Computed values

[HSE] Ge2BiSbTe5 (P1), P1 order with 33% unlike pairs (remark: doubtful: it includes the strain energy of another functional's geometry): relative energy E_rel (reference: Cm ordering) = -5.420 meV per atom